Calculations on an O atom (bonded to 3 In and 1 Zn at 2.01 to 2.23 Å) in a-InGaZnO (In:Ga:Zn = 5:1:6) (quenched structure 7, no defects) with LAK on r2SCAN geometries (remark: such values missed their lab check; a learned potential made the glass) yield a ¹⁷O quadrupolar coupling constant C_Q of -2.15 MHz.
With RPBE ΔSCF on r2SCAN+rVV10 geometries, we obtain for an O atom (in C4CoO4; bonded to C; O-C 1.16 Å; one of 6 alike) of reacted Co2(CO)8 (split into 2 × C4CoO4 (on Cu)) on uncovered (111) face of copper (areal coverage of 1.14 per square nanometer) (remark: not checked against measurements; other products may be lower) a ΔEB(O 1s) + Φ(adsorbate-free surface), relative to the average over 6 O bonded to C in gaseous Co2(CO)8 of -3.44 eV.
With r2SCAN + one-dimensional multiphonon theory with HSE06 coupling, we obtain for the C-C pair (C_Si–C_Si) in diamond cubic elemental silicon (Fd-3m) (total spin moment of 1 μB in the -1 charge state and 0 μB in the -2 charge state) (remark: the pair isn't bound at some charges; from an extrapolated curve; other routes probably dominate; such values missed their lab check badly, and real capture can be far faster) a hole trapping cross-section at 300 K, direct multiphonon mechanism, trap charge -2 before capture of 2.9e-23 cm².
Calculations on the aqueous cleavage of the Si-O bond of Si(OH)3-OB(OH)3⁻ (a cluster model of borosilicate glass) by F⁻ with NH4⁺ (microsolvated by 3 additional H2O, c(preassociated etchant) = 1 mol/L, associative path) with r2SCAN-D4/SMD//B3LYP-D4 (remark: this method missed its lab check; in ωB97M-V/SMD it lies below a neighboring minimum, so is no barrier from that side) yield a ΔG of TS2 vs. separated reactants (H transfer, 25 °C) of 25.3 kJ mol⁻¹.
With r2SCAN+rVV10//rev-vdW-DF2, we obtain for the reaction of adsorbed RhF6 with adsorbed H to give adsorbed RhF5 and adsorbed HF on Rh(111) pre-covered with 9.9 H atoms per nm² (slab cell with a surface area of 1.01 nm²) (remark: the same calculation in rev-vdW-DF2 missed its lab check on clean surfaces' barriers; the energy of spin polarization is rev-vdW-DF2's; the barrier may be too low, as DFT didn't follow the whole path; DFT didn't follow the whole path; the slab's lower magnetic state isn't used) an activation barrier with respect to the separately adsorbed reactants of 0.96 eV.
Calculations on an O atom (bonded to 1 In and 2 Ga; 3.66 Å from the defect) at interstitial H (charge -1; as a hydroxyl; nearest metals Ga at 2.2 Å, Ga at 2.4 Å, In at 2.7 Å, In at 3.0 Å and Ga at 3.2 Å) in amorphous In-Ga oxide (In:Ga = 1:5) with LAK on r2SCAN geometries (remark: such values missed their lab check; a learned potential made the glass; metals trap two of the electrons, and in HSE06 such forms are almost never as stable as charge +1; includes a lasting rearrangement of the glass) yield a ¹⁷O quadrupolar coupling constant C_Q of 4.47 MHz.
With PBEsol on rescaled r2SCAN geometries, we obtain for an Ar interstitial (Ar_i) in Ti2AlC (P63/mmc) (argon pressure of 1 bar, provided no compound is formed) (remark: not checked against measurements) a common logarithm of the equilibrium Ar-to-host atom ratio in solid solution at 100 °C of -82.0, a common logarithm of the equilibrium Ar-to-host atom ratio in solid solution at 400 °C of -48.8 and a common logarithm of the equilibrium Ar-to-host atom ratio in solid solution at 800 °C of -33.3.
Calculations on 5 TiF4(g) + 16 Si2Cl6(g) → Ti5Si3(s) + 19 SiCl4(g) + 10 SiCl2F2(g) with ωB97M(2) with measured sublimation enthalpies and rev-vdW-DF2's formation energy of the solid (remark: the same calculation in ωB97M-V missed its lab check) yield a ΔH_298K for the reaction of -9.82 eV.
With r2SCAN, we obtain for V_Al near the SiO2/Al0.25Ga0.75N interface on the polar faces of Al0.25Ga0.75N (3.9 Å into the Al0.25Ga0.75N from interface 2, the N face, (000-1), of Al0.25Ga0.75N against SiO2, at a site bonded to 4 N, Fermi level at the VBM of Al0.25Ga0.75N, against fcc Al) (remark: one site in one model; not converged with the cell's size; not checked against measurements) a formation energy of the -2 charge state of 11.65 eV.
Calculations on the TiO2-terminated (001) surface of tetragonal SrTiO3, bare before adsorbing 0.8 HCl per nm² (1.21 nm² slab cell) with RPBE//r2SCAN+rVV10 yield a shift of the vacuum level from the unmodified surface, relative to the potential deep in the slab of 0.60 eV.
Calculations on an O vacancy in the near-interface region of amorphous SiO2 on a single MoS2 layer (4.5 Å into the amorphous SiO2 from interface 1, total charge 0, reaction: Si-Si + H2 → Si-H + H-Si) with HSE06+D3(BJ) (remark: one path at one site in one model; may include a change elsewhere in the stack; not checked against measurements) yield a formation energy of the initial state from the neutral site and gas-phase H2 of -0.14 eV, a relative energy of the transition state (zero: separated neutral site and H2 gas molecule) of 2.55 eV and a final-state energy relative to the isolated neutral site and gas-phase H2 of -0.28 eV.
With ωB97M-V//ωB97X-D3(BJ), we obtain for gaseous Pd(NH2)(hfac)⁺ (cation of: amido(hexafluoroacetylacetonato)palladium) a 2S+1 (ground state) of 2.